Ga–P bond oxidation in Ga(OH)2(H2O)-PH2 (GaP cluster model) by aqueous H2O2 (1 M etchant, +3 explicit H2O, multi-step oxidation) was studied in DLPNO-CCSD(T)/CBS//B3LYP-D4 plus ωB97M-V/SMD solvation (remark: this method missed its lab check; includes the metal's uptake of water; the metal may hold too few waters), where its ΔG(separated reactants → reactant complex) at 25 °C equals 0.7 kJ/mol, its Gibbs energy of the first transition state relative to the separated reactants (P-O forms, O-O breaks and 2 H transfers, 25 °C) equals 98.2 kJ/mol, its Gibbs energy of the first intermediate relative to the separated reactants (with the bond whole and no new group other than water on the metal after the oxidant has split, 25 °C) equals -319.4 kJ/mol, its Gibbs energy at 25 °C of the second transition state, where the gallium–oxygen bond forms, referenced to infinitely separated reactants equals -300.0 kJ/mol, its Gibbs energy of the second intermediate relative to the separated reactants (with the bond whole and a new group other than water on the metal after the oxidant has split, 25 °C) equals -308.0 kJ/mol and its relative Gibbs energy of the post-reaction complex (25 °C, separated reactants as zero) equals -341.8 kJ/mol.
Within PBE0-D3(BJ)/SMD//B3LYP-D4, the aqueous cleavage of the Si-N bond of Si(NH2)(OH)2-NH2 (a cluster model of silicon nitride) by water (3 further explicit waters, in pure water, associative path) (remark: this method missed its lab check) is found to have a ΔG(separated reactants → reactant complex) at 25 °C of -0.6 kJ/mol, an activation free energy from the separated reactants to the first transition state (Si–O bond formation) at 25 °C of 51.6 kJ/mol, a ΔG(INT1, adduct) at 25 °C relative to separated reactants of 49.1 kJ/mol, a Gibbs free energy change from the isolated reactants to the second transition state (hydrogen transfer) at 25 °C of 51.4 kJ/mol, a G(INT2, adduct) − G(separated reactants) at 25 °C of 49.7 kJ/mol and a Gibbs energy ΔG at 25 °C of the third intermediate (an adduct) referenced to infinitely separated reactants of -8.5 kJ/mol.
the aqueous cleavage of the Ge-H bond of Ge(SiH3)(OH)2-H (a cluster model of SiGe) by HF (3 further explicit waters, etchant at 1 mol/L, direct path with no adduct) was studied in LC-ωPBE-D3(BJ)/SMD//B3LYP-D4 (remark: this method missed its lab check), where its ΔG(separated reactants → reactant complex) at 25 °C equals 18.1 kJ/mol, its ΔG‡ vs. separated reactants (Ge–F formation, Ge–H cleavage, H transfer, 25 °C) equals 121.1 kJ/mol and its relative Gibbs energy of the post-reaction complex (25 °C, separated reactants as zero) equals -8.5 kJ/mol.
aqueous-phase scission of the silicon–oxygen bond in Si(OSiH3)(OH)2-OSiH3 (a molecular model for SiO2) by the HF2⁻ ion (3 extra explicit H2O, [etchant] = 1 M, associative pathway) was studied in LC-ωPBE-D3(BJ)/SMD//B3LYP-D4 (remark: this method missed its lab check), where its ΔG(separated reactants → reactant complex) at 25 °C equals 18.3 kJ/mol, its ΔG‡(TS1) vs. separated reactants (Si–F formation + H transfer, 25 °C) equals 54.9 kJ/mol, its ΔG(INT1, adduct) at 25 °C relative to separated reactants equals 39.1 kJ/mol, its G(INT2, adduct) − G(separated reactants) at 25 °C equals 44.7 kJ/mol, its ΔG(TS3, Si–O cleavage) vs. separated reactants at 25 °C equals 48.9 kJ/mol and its relative Gibbs energy of the post-reaction complex (25 °C, separated reactants as zero) equals 24.2 kJ/mol.